DFT results

With r²SCAN+rVV10, we obtain for the reaction Hf(NMe2)4 → HfC8H24N4(H)* (in which the surface's O-H bond parts, with what it took from the surface in brackets; Hf(NMe2)4 = tetrakis(dimethylamido)hafnium) at a full inhibitor layer of isopropanol (bound by iPrOH + OH* → C3H7O* + H2O; 5.0 per nm²), less one molecule per cell, on a-HfO2 with an OH site density of 6.7 sites/nm² (in-plane cell area 1.19 nm²) (remark: one patch of a glass that a learned potential made) a r‡(N–H) for the reacting atoms of 1.27 Å and a r‡(O–H) for the reacting atoms of 1.25 Å.